Simulation summary

Crystal, Symmetry, System, Theory, Remark, Average electron effective mass [m₀]
Rb₅Cl₃Br₂, "Immm, #71", -0.5% biaxial strain parallel to (001), DFT-PBEsol, -, 0.39
tungstenite (tungsten(IV) sulfide), "P6₃/mmc, #194", uniaxially strained by -1.5% along [112̄0], r2SCAN+D3(BJ), doubtful, 0.52
NiPt₃Ti₄Ge₄, "R3m, #160", -, DFT-r2SCAN, -, 2.24
orthorhombic perovskite barium lead oxide, -, uniaxially strained by -1% along [100], DFT (LDA), -, 0.50
SnTiPb₂O₆, "P4mm, #99", -, DFT-r2SCAN, -, 0.83
TiZrBiKO₆, "Cm, #8", -, DFT-r2SCAN, doubtful, 2.20
WMo3Se4Te4, Pm, -, DFT-PBE, -, 0.57
SbBN₂, "P3̄m1, #164", -, GLLB-SC, doubtful, 0.64